(110)-oriented filled β-manganese Mo<sub>3</sub>Co<sub>2</sub>N surface | RPBE (remark: on the Co side of (110), with the saddle 1.32 eV below the gas) | activation barrier E<sub>a</sub> for dissociating gaseous CO on the surface, calculated with the RPBE functional 0.00 eV
(110)-oriented Ge1 Mn2 V1 surface (No. 225) | RPBE (remark: on (110), nearest to Mn) | activation barrier E<sub>a</sub> for dissociating gaseous CO on the surface, calculated with the RPBE functional 0.06 eV
(10-10)-oriented Ni6 Sb1 Zn1 surface (No. 187) | RPBE (remark: on the NiZn side of (10−10), C next to Ni, O to Ni and Zn) | activation barrier E<sub>a</sub> for dissociating gaseous CO on the surface, calculated with the RPBE functional 0.90 eV | dissociation barrier of adsorbed CO (RPBE) 2.53 eV | RPBE transition-state energy for CO dissociation 0.90 eV | DFT-RPBE energy of side-by-side CO dissociation products -0.95 eV
Li2CuGa2 (R-3m), (01-15) surface | RPBE (remark: on (01−15), C next to Ga and Li, O to Li) | activation barrier E<sub>a</sub> for dissociating gaseous CO on the surface, calculated with the RPBE functional 0.70 eV | dissociation barrier of adsorbed CO (RPBE) 1.01 eV | RPBE transition-state energy for CO dissociation 0.70 eV